Compound  Symmetry  System  Theory  Result
Th3GeSi  Cmmm  (311) surface  r2SCAN  electron work function 3.16 eV
CdMg2Te3(010) surface  Cc, monoclinic  -  r2SCAN  ionization potential (IP) 5.99 eV